Computed values

With r2SCAN+rVV10, we obtain for the reaction [C6H4N3]* + HfCp(NMe2)3 → NMe2* + [C6H4N3]Hf(C5H5)(NMe2)2 (HfCp(NMe2)3 = (cyclopentadienyl)tris(dimethylamido)hafnium) at a full inhibitor layer of benzotriazole (bound by benzotriazole + OH* → C6H4N3* + H2O; 2.1 per nm²) on amorphous SiO₂ surface bearing 4.1 OH groups per nm² (1.45 nm² cell) (remark: not checked against measurements; an unconfirmed saddle; one patch of a glass that a learned potential made; the slab has a lower form) an apparent barrier (transition state vs. separated reactants) of 0.12 eV and an activation barrier from the adsorbed state of 1.10 eV.